Simulation summary

compound  system  functional  remark  C_Q(¹⁷O) [MHz]  asymmetry η$_{Q}$ of the quadrupole coupling tensor
a-InGaZnO$_{4}$ (low density, 5.24 g/cc)  O atom (bonded to 2 Ga and 1 Zn; 2.88 Å from the defect) at an O vacancy holding two H (charge +2; as one H on metal and a hydroxyl; the missing O was bonded to 2 In and 1 Ga; nearest metals Ga at 1.8 Å, In at 2.3 Å, In at 2.4 Å, Ga at 3.2 Å and In at 3.4 Å)  r²SCAN  such values missed their lab check; a learned potential made the glass  5.47  0.60